Computed values

formula; symmetry; system; theory; remark; result
amorphous In-Ga-Zn oxide (In:Ga:Zn = 2:1:3); -; O atom (bonded to 2 Ga and 1 Zn at 1.82 to 1.95 Å), defect-free, quenched sample 4; HSE06 on r2SCAN geometries; "such values missed their lab check; a learned potential made the glass"; nuclear quadrupole coupling constant C_Q of ¹⁷O -5.31 MHz
SiH₄* → SiH₃* + H* on the Si-terminated tetragonal WSi₂(112) surface with 4.8 CH₃/nm² preadsorbed; -; 1.24 nm² of surface per periodic cell; harmonic transition-state theory on r2SCAN+rVV10//rev-vdW-DF2; "the same calculation in rev-vdW-DF2 missed its lab check on clean surfaces' barriers; the saddle is mainly another motion than the bond's breaking"; "log10 of the forward rate coefficient in s⁻¹ at 200 °C 2.9; log10 of the forward rate coefficient in s⁻¹ at 300 °C 4.2; log10 of the forward rate coefficient in s⁻¹ at 400 °C 5.1; log10 of the reverse rate constant in s⁻¹ at 300 °C, per site at unit coverages 2.7; common logarithm of the reaction probability per surface collision from the gas phase at 300 °C, layer blocking not included -8.4"
hydroxylated hexagonal La2O3(0001), with 10.0 OH per nm²; -; "O atom (in C3H8AlO2; bonded to H and Al; accepting an H bond from O) of the adsorbed product of the step O-AlMe(OiPr)* + H2O → O-Al(OH)(OiPr)* + CH4 (earlier: AlMe2(OiPr) monomer binds at O-H and loses Me as CH4), coverage 0.83 per nm²"; PBEsol ΔSCF on r2SCAN+rVV10 geometries; "its lab check passed, but had no case like this; one of several forms of this termination; the surface is metastable, as it has a lower form; the substrate's O line converged slowly; the product may have lower forms; a little less sure, as it converged slowly"; O 1s binding energy shift relative to the substrate peak 3.44 eV
the reaction cyclo[CH(O)CHCHCHCH]* → cyclo[CCHCH(O)CHCH]* + H* on Rh(100); -; -; harmonic transition-state theory on optB88-vdW//rev-vdW-DF2; the same calculation in rev-vdW-DF2 missed its lab check on barriers; "log10 of the forward rate coefficient in s⁻¹ at 200 °C 4.3; log10 of the forward rate coefficient in s⁻¹ at 300 °C 5.9; log10 of the forward rate coefficient in s⁻¹ at 400 °C 7.0; log10 of the reverse rate constant in s⁻¹ at 300 °C, per site at unit coverages 9.0"
hydroxylated monoclinic HfO2(-111), with 2.3 terminal OH and 2.3 bridging OH per nm²; -; band of the antisymmetric C-H stretch of CH3 bonded to C (2 modes per cell) at the reacting site after the step O-H* + Si(nPr)Cl3 → O-Si(nPr)Cl2* + HCl, 1.3 nm² cell; DFT (PBEsol); the product may have lower forms; average interatomic distance in the bonds that stretch 1.104 Å
amorphous In-Zn oxide (In:Zn = 1:2); -; O atom (bonded to 1 In and 3 Zn at 1.96 to 2.23 Å), defect-free, quenched sample 5; HSE06 on r2SCAN geometries; "such values missed their lab check; a learned potential made the glass"; nuclear quadrupole coupling constant C_Q of ¹⁷O 3.91 MHz
amorphous Si₂N₂O terminated with 1.7 NH₂, 3.4 OH and 3.4 NH groups per nm²; -; etch step (*N)(*O)2Si(OH) + H2O(g) + H2O(g) → (*N)(*O)Si(OH)2 + *OH + H2O(g) (H2O breaking the Si-O back bond, with a second H2O as the proton's relay), Si site with initial Si-O bond lengths of 1.62, 1.63 and 1.63 Å and Si-N of 1.71 Å, cleavage of the 1.63 Å bond, 1.18 nm² surface cell; transition-state theory on r2SCAN+rVV10; "this method missed its lab check on barriers; its edge-sharing tetrahedra may be unusually reactive; one patch of a glass that a learned potential made; one site of one small amorphous model; the products lie above the transition state; the surface is metastable, as it has a lower form"; "log10(k/s⁻¹) for barrier crossing from the adsorbed state at 25 °C -7.5; log10(k/s⁻¹) for barrier crossing from the adsorbed state at 250 °C 0.4; log10(k/s⁻¹) for barrier crossing from the adsorbed state at 600 °C 4.6"
reaction RuO(EtCp)* → RuO* + (EtCp)* on Ru(10-15); -; -; harmonic transition-state theory on r2SCAN+rVV10//rev-vdW-DF2; "the same calculation in rev-vdW-DF2 missed its lab check on barriers; an adsorbate's ring lies on the surface, and has nearly left its metal; the barrier may be too low, as DFT didn't follow the whole path"; "log10 of the forward rate coefficient in s⁻¹ at 200 °C 8.2; log10 of the forward rate coefficient in s⁻¹ at 300 °C 9.0; log10 of the forward rate coefficient in s⁻¹ at 400 °C 9.7"
low-density amorphous form of SiO₂; -; reaction Si-O + H2 → Si-H + H-O of one molecule with one Si-O bond, before the molecule arrives, at one 1.63 Å bond selected for its low-energy transition state, attacked Si coordinated to 4 O, leaving O to 2 Si at 125° to that bond; r2SCAN+rVV10; the glass is a bond-switching model; "partial charge of the attacked silicon from Bader analysis 3.26 e; partial charge (Bader) on the leaving O -1.63 e"
amorphous InZnO_x (In/Zn = 1/5); -; "O atom (bonded to 1 In and 3 Zn; 3.52 Å from the defect) at interstitial H (charge -1; as a hydroxyl; nearest metals Zn at 2.5 Å, Zn at 2.5 Å, Zn at 2.5 Å, Zn at 2.6 Å and Zn at 3.1 Å)"; r2SCAN meta-GGA; "such values missed their lab check; a learned potential made the glass; it may ionize in a larger cell; metals trap two of the electrons, and in HSE06 such forms are almost never as stable as charge +1"; "nuclear quadrupole coupling constant C_Q of ¹⁷O 3.07 MHz; quadrupolar asymmetry 0.39"
wurtzite ZnO; P6₃mc; (Si_Zn–Cu_Zn) defect complex, charge +2, C1 symmetry, local vibrational mode: the 2nd highest of 4; HSE06 at r2SCAN's lattice; its lab check passed, but had no case like this; harm. freq. 835 cm-1
Cl-terminated Si₀.₅Ge₀.₅(100)-(2×1) (one Cl per dimer atom); -; "N atom (bonded to 2 H and C, and to Si of the surface; donating 2 H bonds to Cl) of intact adsorbed aniline, at a coverage of 0.82/nm²"; PBEsol ΔSCF on r2SCAN+rVV10 geometries; one random arrangement of the alloy; N 1s core-level binding energy (CLBE, from the surface's pre-adsorption vacuum level, aligned to one measured peak) 406.06 eV
MgF2(110); -; reaction Mg* + 2 F* + 2 NMe3(g) → Mg vacancy + MgF2(NMe3)2(g) at a top Mg atom (originally bonded to 5 F), 1.58 nm² cell; rev-vdW-DF2//r2SCAN+rVV10; not checked against measurements; overall energy of reaction per atom etched 3.14 eV
oxidation of the Ge–Ge bond in the germanium cluster model Ge(OH)₂F–GeH₃ by peracetic acid in aqueous solution; -; 3 further explicit waters, etchant at 1 mol/L, a second alternative to the lowest path found, multistep oxidation; LC-ωPBE-D3(BJ)/SMD//B3LYP-D4; "this method missed its lab check; ωB97M-V's barriers for Ge and SiGe are far above those from measured etch rates"; effective activation Gibbs energy at 25 °C (maximum rise above the lowest preceding minimum, reactants included) 137.3 kJ/mol
Mg_1 on clean AlN(101̄0); -; -; transition-state theory on PBEsol with r2SCAN+rVV10's prefactor; "the same calculation in r2SCAN+rVV10 missed its lab check on barriers; only a scale, as the barrier is under 3 kT"; "jump rate per path along the easiest diffusion direction at 250 °C 2.5e+11 s⁻¹; jump rate per path along the easiest diffusion direction at 400 °C 4.6e+11 s⁻¹"
fluorinated MgO(111) with 13.1 bridging F per nm² and 2.2 adsorbed HF per nm²; -; removal of one surface atom as MgF2(g), simulation cell with a 0.92 nm² cross-section parallel to the surface; r2SCAN+rVV10; "not checked against measurements; an upper bound"; removal energy at the easiest site found, with any ligands taken from the surface 5.00 eV
a shorted capacitor of wurtzite Al0.67Sc0.33N (0001) between Ti-ended TiN(111) electrodes; -; 8 cation planes thick, ordered alloy with zigzag chains of the rarer cation, rock-salt TiN strained to fit the film, abrupt single-domain model, polarized from bottom to top, with one added H atom in the layer of cation plane 7 from the bottom, one per 55 Å², neutral cell, planes counted from the interface that the polarization points away from; r2SCAN+rVV10; "not checked against measurements; the electrode is strained by up to 5.6%"; "out-of-plane polar offset Δz(cation–anion) at cation plane 1 0.61 Å; out-of-plane polar offset Δz(cation–anion) at cation plane 2 0.50 Å; out-of-plane polar offset Δz(cation–anion) at cation plane 3 0.51 Å; out-of-plane polar offset Δz(cation–anion) at cation plane 4 0.52 Å; out-of-plane polar offset Δz(cation–anion) at cation plane 5 0.51 Å; out-of-plane polar offset Δz(cation–anion) at cation plane 6 0.50 Å"
4H-SiC; -; (P_Si–C_Si) defect complex, both defects at cubic (k) sites of the Si sublattice, net magnetic moment 0 μB when the charge is +1 and 1 μB when it is 0; HISS; "one charge is never the lowest (negative U); this method missed its lab check"; "(+/0) charge transition level above the VBM 3.25 eV; (+/0) charge transition level below the CBM 0.43 eV"
amorphous SiOCN with 11% H (modelled as Si40O40N18C10H14); -; reaction Si-C + HCl → Si-Cl + H-C of one molecule with one Si-C bond, at one 1.88 Å bond picked as typical, with the attacked Si bonded to 2 O, 1 N and 1 C, and the leaving C to 4 Si at angles of 105°, 111° and 122° to the bond; PBE0-D3(BJ) on r2SCAN+rVV10 geometries; "barely checked against measurements; the glass is a bond-switching model; probably about 0.2 eV too low, to judge by coupled cluster on molecules; the highest of 2 saddles; a higher saddle may lie on the way"; "relative TS energy ΔETS (w.r.t. the gas-phase reactant and guest-free glass) 1.70 eV; energy barrier relative to the most stable pre-reaction complex at the bond 2.17 eV"
SiH2Cl adsorbed on Si-terminated NbSi2(10-12) precovered with 7.8 CH3 per nm²; -; 1.53 nm² cell; RPBE//rev-vdW-DF2; "the same calculation in rev-vdW-DF2 missed its lab check on clean surfaces; the surface itself rearranges; the layer rearranges into a higher form than its reference, and a lower one may exist; may include a further rebuilding of the surface"; "formation energy relative to SiH₄(g), HCl(g) and H₂(g) -0.06 eV; change in adsorption energy relative to the clean surface (positive = weaker binding) 0.96 eV"
bare amorphous Al2O3; -; etch step Cl2(g) → Cl (on 1 Al) + Cl (on 1 O), with the surface's Al-O formed (Cl2 breaking its Cl-Cl bond), 1.11 nm² cell; r2SCAN+rVV10; one patch of a glass that a learned potential made; "vacuum-aligned HOMO level of the starting slab -7.20 eV; energy of the lowest unoccupied state of the initial slab, referenced to vacuum -2.90 eV; outward dipole moment of the cell at the TS relative to the unreacted surface -0.37 e Å"
cubic IrAl; Pm3̄m; vacancy-mediated migration of vanadium, replacing aluminum, with an aluminum-site vacancy as its partner; optB86b-vdW on r2SCAN geometries; the same calculation in r2SCAN missed its lab check; Ea for diffusion at constant cv 3.17 eV
orthorhombic TiSi₂; Fddd; randomly placed Ni atoms on Ti sites, c = 2.9/100 per lattice site, or 9% relative to Ti sites only; DFT (PBEsol); -; density of states at the Fermi level 0.37 states/(eV atom)
hydroxylated monoclinic ZrO2(001), with 7.5 bridging OH per nm²; -; "reaction O-AlMe(OiPr)* + H2O → O-Al(OH)(OiPr)* + CH4 (co-reactant's ligand exchange; following O-H* + AlMe2(OiPr) → O-AlMe(OiPr)* + CH4; the grafted Al is bonded to two O and one OH of the surface), 1.07 nm² cell"; transition-state theory on rev-vdW-DF2//r2SCAN+rVV10; r2SCAN+rVV10 missed its lab check on barriers; "log10 of the reaction rate per free site (s⁻¹) from the gas phase at 1 Torr and 200 °C 1.9; log10 of the reaction rate per free site (s⁻¹) from the gas phase at 1 Torr and 300 °C 1.8; log10 of the reaction rate per free site (s⁻¹) from the gas phase at 1 Torr and 400 °C 1.7; log10(k/s⁻¹) from the adsorbed state at 100 °C 2.1; log10(k/s⁻¹) from the adsorbed state at 200 °C 4.2; log10(k/s⁻¹) from the adsorbed state at 300 °C 5.6"